Calculated properties

bare TiN(100), In atom (bonded to 3 C, and to N of the surface) of intact adsorbed InMe3, coverage 0.86 per nm² by r2SCAN ΔSCF on r2SCAN+rVV10 geometries (remark: not checked against measurements) → initial-state part of the In 3d5/2 shift (relative to In bonded to 3 C in gaseous InMe3, after adding the adsorbate-free surface's work function) -0.57 eV